Computed values

reaction Ru(acac)3(g) + 2 Al(CH3)3(g) → RuAl(s) + Al(acac)(CH3)2(g) + 5/2 CHCCCH(g) + 4 CO(g) + 21/2 H2(g), acac: acetylacetonate
functional: ωB97M-V with measured sublimation enthalpies and rev-vdW-DF2's formation energy of the solid
remark: this method missed its lab check
ΔrH(298 K): 12.60 eV

monolayer AlGaSe₂Te in the α-In₂Se₃ structure (bottom to top: Se-Al-Te-Ga-Se), relaxed starting from the polar arrangement, bottom metal 4-fold, top metal 6-fold coordinated
functional: PBEsol
remark: not checked against measurements; rough, as the gap is nearly or fully closed; the polar form is unstable; another form is lower than the polar one
out-of-plane distance Δz between the two surface atomic planes: 6.73 Å
zX,mid − (zM1 + zM2)/2: 0.340 Å
2D sheet polarization normal to the plane (positive toward the top): -9.66 pC/m
electrostatic potential difference (top vacuum minus bottom vacuum): -1.091 V

cleavage of the Zr–O bond by aqueous H₂PO₄⁻ in the Zr(OH)₃-OZr(OH)₃ cluster model of ZrO₂, with 3 extra explicit water molecules and 1 M etchant, route where the new group first attaches to the metal
functional: LC-ωPBE-D3(BJ)/SMD//B3LYP-D4
remark: this method missed its lab check; the metal has fewer neighbors than in many solids, so may react far more easily than its film; the metal may hold too few waters; ωB97M-V's barriers on metals are below measured ones; forms with a further bridge, which can be much lower, were left out
largest free energy barrier at 25 °C measured from the reactants or any preceding minimum: 44.3 kJ mol⁻¹
log10 of the Eyring rate constant per bond (s⁻¹) at 25 °C and 1 M etchant: 5.0

fluorinated bixbyite Y2O3(111), with 3.1 F per nm², reaction Y* + F* + Ga(NMe2)3(g) → Y(NMe2)* + GaF(NMe2)2(g) at a top Y atom (originally bonded to 3 O and 3 F), 1.94 nm² cell
functional: RPBE//r2SCAN+rVV10
remark: not checked against measurements
ligand-uptake reaction energy: 1.69 eV

dissociation of adsorbed SiH₃Cl into SiH₃* and Cl* on Si-terminated CoSi₂(111) bearing 0.7 ⁱPr-DAD per nm², 1.49 nm² cell, iPr-dad: 1,4-diisopropyl-1,4-diazabutadiene
functional: harmonic transition-state theory on r2SCAN+rVV10//rev-vdW-DF2
remark: the same calculation in rev-vdW-DF2 missed its lab check on clean surfaces' barriers
log10 of the forward rate constant in s⁻¹ at 200 °C: 2.4
log10 of the forward rate constant in s⁻¹ at 300 °C: 4.0
log10 of the forward rate constant in s⁻¹ at 400 °C: 5.1
lg(k_rev/s⁻¹) at 300 °C, site-normalised, unit coverages: -4.3
log10 of the reactive sticking coefficient at 300 °C, neglecting site blocking by the layer: -7.9

AlN(101̄0) with OH and H coadsorbed one per site on all first-layer Al and N atoms respectively, band of the bend of OH bonded to Al (mixed with the Al-O stretch of OH bonded to Al; one mode per cell) at the reacting site after the step O-H* + SiMe3(NMe2) → O-SiMe3* + HNMe2, simulation cell of 0.9 nm²
functional: rev-vdW-DF2
remark: the product may have lower forms
harmonic wavenumber: 713 cm⁻¹

Ru_4 on α-cristobalite SiO₂(101) with 4.9 Cl/nm²
functional: r2SCAN+rVV10
remark: this method missed its lab check; reactions weren't searched for, so a lower one may exist
energy of the surface-bond-breaking configuration relative to the lowest-energy intact configuration: -2.01 eV

purple gold (AuAl₂) (Fm3̄m, No. 225), Ge-for-Al substitution
functional: r2SCAN
remark: not checked against measurements
heat of solution of germanium (references: bulk Ge and bulk Al): 1.01 eV

gas-phase protolysis TiCpCl3 + HCl → TiCl4 + CpH
functional: transition-state theory with Eckart tunneling on ωB97M-V//ωB97X-D3(BJ)
remark: this method missed its lab check on rates
log10 k at 100 °C (high-pressure limit, k in cm³ molecule⁻¹ s⁻¹): -35.9
log10 k at 200 °C (high-pressure limit, k in cm³ molecule⁻¹ s⁻¹): -31.3
log10 k at 300 °C (high-pressure limit, k in cm³ molecule⁻¹ s⁻¹): -28.3
log10 k at 400 °C (high-pressure limit, k in cm³ molecule⁻¹ s⁻¹): -26.1

C₆H₆/Ir(100)
functional: rev-vdW-DF2
remark: this method missed its lab check
chemisorption or physisorption energy (negative if bound): -3.11 eV
formation energy relative to CH₄(g) and H₂(g): 3.25 eV

α-Al2O3 (R-3c), C on O's site next to F on O's site, charge 0, spin 1/2, about C1 symmetry, nucleus: Al with 4 O at 1.82 to 2.08 Å and 1 C at 1.97 Å, 1.97 Å from the atom with the most spin
functional: HSE06
quadrupole coupling constant CQ(²⁷Al): -11.7 MHz
quadrupolar asymmetry parameter ηQ: 0.54
site spin magnetisation (Voronoi-cell integration): 0.041 electrons
local s-channel spin population (PAW-sphere projection): 0.008 electrons
p-orbital spin population in the atom's PAW sphere: 0.015 electrons
d-projected spin magnetization within the atom's PAW sphere: 0.009 electrons

non-crystalline Ga-Zn oxide of metal composition Ga:Zn = 1:2, Zn atom (bonded to 4 O; 3.92 Å from the defect) at an O vacancy holding one H (charge +1; as H on metal; the missing O was bonded to 1 Ga and 2 Zn; nearest metals Ga at 1.7 Å, Zn at 1.9 Å, Zn at 3.3 Å, Zn at 3.3 Å and Ga at 3.3 Å)
functional: r2SCAN
remark: such values missed their lab check; a learned potential made the glass
nuclear quadrupole coupling constant C_Q of ⁶⁷Zn: 20.5 MHz
ηQ: 0.63

Cl-substituted cubic ZnS (F-43m) ([Cl] = 8.0×10²⁰ cm⁻³, 3.12% of S sites), periodic dopants in the neutral charge state, lattice vectors of the r2SCAN-relaxed undoped host, spin-orbit effects omitted
functional: r2SCAN
remark: not checked against measurements; the sampled k-points may miss some valleys
penetration of the Fermi level into the conduction band of the impurity-free host with as many electrons in a uniform positive background: 1.013 eV

interstitial O near the interface of amorphous SiO2 on amorphous InGaZnO4 (model 2), 1.1 Å into the amorphous SiO2 from interface 2, bonded to 1 In + 1 O at charge +1, bonded to 3 In at charge -2, Fermi level at the VBM of amorphous InGaZnO4, against O2 molecules
functional: r2SCAN
remark: one site in one model; the defect moves or rebonds away from this site; not checked against measurements
formation energy, charge state 0: 1.26 eV

(111) surface of aluminum, initially bare, with 10.9 oxygen atoms added per square nanometer, recoil ejection of Al from the surface, 0 K, 0.83 nm² cell, one trajectory: Al kicked outward along the normal with 9.519 eV, 9 Al-Al and 3 Al-O bonds to the surface, 0.68 Å below the topmost atom
functional: r2SCAN molecular dynamics
potential energy gain after 55.05 fs: 6.05 eV
potential energy gain after 66.6 fs: 6.53 eV
potential energy gain after 83.52 fs: 6.94 eV
potential energy gain after 104.52 fs: 6.83 eV

non-crystalline InGaZnO₄, In atom (neighbours O at 2.11, 2.13, 2.17 and 2.23 Å; H at 1.79 Å; nearest metal Zn at 3.02 Å; 1.79 Å from the defect) at an O vacancy with one H 2.3 Å away (charge -1; as H on metal; the missing O was bonded to 3 In and 1 Ga; the metals nearest to the vacant site are In at 1.9 Å, In at 1.9 Å, Ga at 2.1 Å, In at 2.6 Å and Ga at 3.6 Å)
functional: r2SCAN ΔSCF
remark: not checked against measurements; a learned potential made the glass; it may ionize in a larger cell; metals trap two of the electrons, and in HSE06 such forms are almost never as stable as charge +1; without the cell's charged background, about 0.2 eV higher per unit of positive charge
In 3d core-level binding energy shift relative to the In average in the defect-free film: 0.23 eV

water attack on cluster-modeled SiO₂ (SiF₃-OSiH₃) with Si-O bond rupture in aqueous solution, 6 additional explicit water molecules, pure water, associative mechanism
functional: ωB97M-V/C-PCM//B3LYP-D4
remark: this method missed its lab check; the change with temperature is unreliable; rough, as its top isn't a saddle
common logarithm of the transition-state theory (TST) rate per bond per second in pure water at 80 °C: 6.5
common logarithm of the transition-state theory (TST) rate per bond per second in pure water at 160 °C: 6.1

NiAl (Pm-3m), randomly placed Ga atoms on Al sites, 25.0 per 100 lattice sites, or 50% of the Al sites
functional: PBEsol
typical nearest-neighbour Al–Al separation: 2.85 Å
typical distance d(Al–Ga) to the closest Ga atom: 2.85 Å
typical distance d(Al–Ni) to the closest Ni atom: 2.47 Å
typical nearest-neighbour Ga–Ga separation: 2.88 Å
typical distance d(Ga–Ni) to the closest Ni atom: 2.47 Å
typical nearest-neighbour Ni–Ni separation: 2.85 Å

non-crystalline In-Zn oxide of metal composition In:Zn = 1:3, hydroxyl's O at an O vacancy holding two H (charge +2)
functional: r2SCAN ΔSCF
remark: a learned potential made the glass
1-standard-deviation spread of the O 1s XPS chemical shift over 7 sites: 0.32 eV

Si(111) surface capped with one H per outermost atom and then modified by adding HCl at an areal density of 2.6 nm⁻², recoil ejection of Si from the surface, kick along the outward normal to the Si atom and not to its ligands, which has 1 Si-Si and 3 Si-Cl bonds to the surface or its ligands and lies 0.82 Å below the highest atom, 1.15 nm² cell at 0 K, one trajectory after a recoil of 4.707 eV
functional: r2SCAN molecular dynamics
outgoing polar angle θ_out of SiCl₃ at the point of escape: 1 °
E∥ of SiCl₃ as it clears the surface: 0.00 eV
internal (rotational + vibrational) kinetic energy of the ejected SiCl₃ as it comes clear: 1.00 eV
kinetic energy of the substrate when the SiCl₃ group clears the surface: 0.20 eV
max atomic displacement (slab atoms, at the time of SiCl₃ escape): 0.18 Å

reaction CH₃CH(CH₃)OH* → CH₃CH(CH₃)O* + H* on Ru(0001) precovered with 1.3 hfac per nm², 1.59 nm² cell, hfac: hexafluoroacetylacetonate
functional: harmonic transition-state theory on r2SCAN+rVV10//rev-vdW-DF2
remark: the same calculation in rev-vdW-DF2 missed its lab check on clean surfaces' barriers; the barrier may be too high, as the path starts above the reactants' lowest state; any barrier to entering the layer is left out; may be too fast, as any rise to the separated fragments isn't counted
log10 of the reactive sticking coefficient at 300 °C, neglecting site blocking by the layer: 0.0

reaction Mo(CH2CHCH2)Cp(CO)2* → Mo(CH2CHCH2)(CO)2* + (Cp)* on Mo(110) precovered with 11.4 O per nm², A = 1.75 nm²
functional: optB88-vdW//rev-vdW-DF2
remark: the same calculation in rev-vdW-DF2 missed its lab check on clean surfaces' barriers; the layer has a lower arrangement that the search missed; the layer rearranges into a higher form than its reference, and a lower one may exist; a lower path may have been missed; only an estimate, as no saddle converged; DFT didn't follow the whole path
transition-state energy referenced to the vapour-phase reactant: 1.76 eV

glassy Ta₃N₅, reaction Ta-N + NH3 → Ta-NH2 + H-N of one molecule with one Ta-N bond, for a single typical 2.04 Å bond, target Ta 6-fold coordinated by N, leaving N 4-fold by Ta at 99°, 112° and 127° to the bond
functional: PBE0-D3(BJ) on r2SCAN+rVV10 geometries
remark: a learned potential made the glass; the attacked bond doesn't fully break
calculated band gap Eg at Γ for the transition structure: 2.95 eV
calculated Γ-point electronic gap of the cell in the reaction's final state: 3.04 eV

gaseous n-C3F7OCF=CF2, name: perfluoro(propyl vinyl ether)
functional: binary-encounter-Bethe (BEB) theory on G0W0 levels//ωB97X-D3(BJ)
remark: not checked against measurements
electron energy at the ionization cross section maximum: 116 eV

thermal ALD of CuAl on Al/Cu-terminated η2-CuAl(001) (axes b < c < a) from Cu(hfac)2, then AlH3(N(CH3)3), doses: 10 Pa for 2 s then 100 Pa for 10 s, with 5 s purges, hfac: hexafluoroacetylacetonate
functional: a mean-field microkinetic model on RPBE//rev-vdW-DF2 (worse than guessing on published processes)
remark: this model missed its lab check; the precursor already loosens a ligand as it lands; the model has no sink for the precursor's carbon, so any that stays limits growth; some by-products' volatility is assumed; saturation is unsure, as dense layers rebuild the surface; the cycles deposit an excess of the co-reactant's metal, with solid Al2O3 favoured; the co-reactant alone keeps depositing its own metal
net Al GPC at 100 °C: 1300 atoms/nm²
net Cu GPC at 100 °C: 0.00 atoms/nm²
net Al GPC at 200 °C: 130000 atoms/nm²
net Cu GPC at 200 °C: 0.00 atoms/nm²

monoclinic hafnium dioxide, Sc-for-Hf substitution complexed with an Al-for-Hf substitution, charge -1, spin 1/2, about C1 symmetry, nucleus: Hf with 7 O at 2.04 to 2.25 Å, 6.7 Å from the atom with the most spin
functional: PBEsol on HSE06 geometries
remark: this charge is never the stable one
site spin magnetisation (Voronoi-cell integration): 0.001 electrons

amorphous multicomponent oxide with In, Ga and Zn cations in a mole ratio of 1:4:1, Ga atom (bonded to 4 O; 2.52 Å from the defect) at interstitial H (charge -1; as H on metal; nearest metals In at 1.8 Å, Ga at 2.2 Å, Ga at 2.5 Å, Ga at 2.7 Å and In at 2.8 Å)
functional: LAK on r2SCAN geometries
remark: such values missed their lab check; a learned potential made the glass; usually not the lowest form at this charge; includes a lasting rearrangement of the glass
⁷¹Ga quadrupole coupling C_Q (eQV_zz/h): 17.5 MHz

cassiterite (stannic oxide), interstitial Ru diffusion, path: the lowest for long-range travel, charge +2
functional: PBEsol
remark: a change of spin could lower the barrier; a rival form or path lies close; the supercell may bias an open shell's anisotropy; not checked against measurements
slope of migration energy vs. tensile biaxial strain in the (001) plane: 157 meV/%
change in migration barrier per unit tensile strain, uniaxial stress along [100]: 30 meV/%

titanium disilicide (TiSi₂) (Fddd, No. 70), Re-for-Si substitution
functional: PBEsol on r2SCAN geometries
remark: not checked against measurements
heat of solution of rhenium (references: bulk Re and bulk Si): 1.91 eV

antipolar Pbca phase of Hf₀.₂₅Zr₀.₇₅O₂ with Mg substituted on 6.25% of the cation sites and 3.12% of the O sites vacant for charge compensation, fully relaxed, single Zr₂₃Hf₇Mg₂O₆₂ SQS
functional: LDA
remark: not checked against measurements
shortest pseudocubic lattice parameter: 4.983 Å
pseudocubic lattice parameter bpc, with apc ≤ bpc ≤ cpc: 5.050 Å
longest pseudocubic lattice parameter: 5.158 Å

hexagonal boron nitride, O-for-N substitution complexed with a C-for-N substitution, at the measured lattice, charge +1, spin 1/2, about Cs symmetry, nucleus: B with 1 N at 1.40 Å, 1 C at 1.49 Å and 1 O at 1.49 Å, 1.49 Å from the atom with the most spin
functional: PBEsol on HSE06 geometries
a_iso(¹¹B): -15.7 MHz
¹¹B anisotropic hyperfine constant b (A∥ = a + 2b): -2.77 MHz
boron-11 quadrupole coupling constant (QCC): -3.72 MHz
site spin magnetisation (Voronoi-cell integration): 0.056 electrons

HZO (HfZrO₄) (Pc, No. 7), Ta-for-Hf substitution complexed with a La-for-Hf substitution, polar orthorhombic phase, Hf and Zr in alternate (001) planes, charge 0, atom: O with 1 Zr at 2.02 Å, 1 Hf at 2.05 Å and 1 La at 2.22 Å, 2.2 Å from the defect
functional: PBEsol ΔSCF on r2SCAN geometries
remark: such values missed their lab check
oxygen 1s core-electron binding energy minus its value at the same site in the defect-free lattice: -0.24 eV
O 1s XPS chemical shift vs. the mean of all oxygen sites in the defect-free crystal: -0.47 eV